* gas-phase dissociative electron attachment e⁻ + Ta(NtBu)(NEt2)3 → Ta(NEt2)3 + NtBu⁻: B2GP-PLYP-D3(BJ)//ωB97X-D3(BJ) (remark: not checked against measurements) thermochemical reaction threshold ΔE(0 K) 6.29 eV